DFT results

Calculations on KMnO4 (space group I41/a, tetragonal) (start: HSE06) with G0W0 from HSE06 yield an excess of the least direct gap over the band gap by G0W0 from HSE06 of 0.07 eV.

With G0W0 from HSE06, we obtain for zincblende MgSe an excess of the least direct gap over the band gap by G0W0 from HSE06 of 0.00 eV.